{"compound": "monoclinic TaVO5", "space_group": "Cm", "system": "+4.5% axial strain in the [100] direction", "method": "DFT (PBE)", "computed band gap Eg [eV]": 1.58}
{"compound": "hexagonal Cs3AuS", "space_group": "P63/mmc", "method": "DFT (PBE)", "conduction-band effective mass [m_0]": 0.58}
{"compound": "zinc-blende AlAs", "space_group": "F-43m", "system": "+1.6% biaxial strain in the (110) plane, other dimensions held", "method": "DFT (PBEsol)", "directionally averaged hole effective mass (harmonic mean) [m_0]": 0.217}
{"compound": "trigonal CuSbPCl", "space_group": "P3m1", "system": "-1.5% isotropic strain within the (0001) plane", "method": "PBE+D3(BJ)", "remark": "doubtful", "ε⊥ (normal to the (0001) plane) [%]": 1.604}